First-principles data

Compound	Space group	System	Method	Remark	Result	experimental value
CdCrO4	I4_1/amd	-	MACE-MPA-0 (machine-learned potential)	-	lowest Γ-point phonon frequency excluding acoustic modes (imaginary reported as negative) 37.81 cm⁻¹	-
gamma-MoC	-	P = 9 GPa	PET-OMat-S (machine-learned potential)	without LO-TO splitting	highest phonon wavenumber at q = 0 (without LO–TO splitting) 609 cm⁻¹	-
BaAl2	P4/nmm	-	GGA-PBE	-	DOS near EF (about ±0.2 eV) 0.276 states/eV per atom	-
MnNiAl	P63/mmc	+2% uniaxial strain along [1-100]	r2SCAN+rVV10	-	calculated VBM–CBM gap 0.0 eV	-
HfZrO4	P-4m2	under biaxial strain of -1.5% in the (001) plane	PET-OMat-S (machine-learned potential)	-	E(ε) − E(0) 9.021 meV/atom; mean biaxial stress (tension positive) -8.597 GPa	-
high quartz (SiO2)	-	under uniaxial strain of +1% in the [1-100] direction	r²SCAN	-	electron effective mass m* 0.52 m_e	SiO2 (amorphous): electron mass 0.5 m_e (film, tunnelling effective mass, thermally grown thin oxide, Fowler-Nordheim tunnelling)
MnFe2PtNi12	R-3m	-	PET-OMat-S (machine-learned potential)	-	K0 183 GPa	-
AlAsS4	Cmmm	-	GGA-PBEsol	-	DOS near EF (about ±0.2 eV) 0.490 states/eV per atom	-